Calculated properties

compound; symmetry; system; functional; remark; result
W5Nb3; Im-3m, #229; -2.4% biaxial strain in the (001) plane; PBEsol+DMFT; -; "highest long-lived on-site d-electron moment in the paramagnetic (PM) phase 0.047 μ_B; highest instantaneous on-site magnetic moment of the d electrons 1.697 μ_B; quasiparticle mass renormalisation 1.024"
CoFe3Mn; I4mm, #107; -; PBEsol+DMFT; -; "highest long-lived on-site d-electron moment in the paramagnetic (PM) phase 2.186 μ_B; highest instantaneous on-site magnetic moment of the d electrons 2.832 μ_B"
Mo2La2C3; C2/m, #12; -1.5% biaxial strain in the (100) plane; PBEsol+DMFT; -; "highest long-lived on-site d-electron moment in the paramagnetic (PM) phase 0.054 μ_B; highest instantaneous on-site magnetic moment of the d electrons 1.733 μ_B; quasiparticle mass renormalisation 1.052"
Ti2VTe4; P-1; -; PBEsol+DMFT; -; "highest long-lived on-site d-electron moment in the paramagnetic (PM) phase 2.515 μ_B; highest instantaneous on-site magnetic moment of the d electrons 2.856 μ_B"
MnMg2N3; P-1, #2; -2% uniaxial strain along [001]; PBEsol+DMFT; -; "highest long-lived on-site d-electron moment in the paramagnetic (PM) phase 0.806 μ_B; highest instantaneous on-site magnetic moment of the d electrons 1.947 μ_B; quasiparticle mass renormalisation 2.198"
Zr3TiCo4Ge4; Pm; +2.4% uniaxial strain along [100], other dimensions held; PBEsol+DMFT; -; "highest long-lived on-site d-electron moment in the paramagnetic (PM) phase 0.226 μ_B; highest instantaneous on-site magnetic moment of the d electrons 1.619 μ_B; quasiparticle mass renormalisation 1.307"
trirutile VTa2O6; -; -; PBEsol+DMFT; not the ground state; "highest long-lived on-site d-electron moment in the paramagnetic (PM) phase 2.895 μ_B; highest instantaneous on-site magnetic moment of the d electrons 2.996 μ_B"
W3CrC2N2; P3m1, #156; -; PBEsol+DMFT; -; "highest long-lived on-site d-electron moment in the paramagnetic (PM) phase 0.187 μ_B; highest instantaneous on-site magnetic moment of the d electrons 1.924 μ_B; quasiparticle mass renormalisation 1.104"